{"formula": "tetragonal HfSnO4", "sg": "P-4m2", "xc": "DFT (PBE)", "volume per atom [Å^3/atom]": 12}
{"formula": "HfSSe", "case": "nanosheet", "xc": "DFT (PBEsol)", "calculated largest gap near EF [eV]": 0.777, "calculated HOMO-LUMO gap [eV]": 0.777}
{"formula": "tetragonal LaRu2Al2B", "sg": "P4/mmm", "case": "neutral Ru-on-Al antisite defect (Ru_Al), 24-atom cell, from the pure elements", "xc": "DFT (PBE)", "E_f [eV]": 2.3}
{"formula": "orthorhombic manganese selenite (MnSeO3)", "sg": "Pnma", "case": "(100) face, 12.0 Å film", "xc": "DFT (PBEsol)", "remark": "not the ground state", "EA [eV]": 4.5}
{"formula": "orthorhombic ZnIn2Te2Se2", "sg": "Fmm2", "xc": "r2SCAN meta-GGA", "calculated E_gap [eV]": 0.8}
{"formula": "SrCaRu2O6", "sg": "Amm2", "case": "neutral O vacancy (site 2 of 4), 30-atom cell", "xc": "DFT (PBEsol)", "maximum atomic displacement in the host lattice [angstrom]": 0.092}
{"formula": "rhombohedral BiSbSe2Te", "sg": "R3m", "case": "nanosheet, 1 layer", "xc": "DFT (PBEsol)", "EA [eV]": 4.8}
{"formula": "β-tin nitride", "sg": "P63/m", "case": "(0001) face, 6.9 Å film", "xc": "DFT (PBEsol)", "mean distance to the closest neighbouring atom [angstrom]": 2.062, "slab thickness d between the centres of the outermost atoms [angstrom]": 7.343, "smallest interatomic separation [angstrom]": 2.044}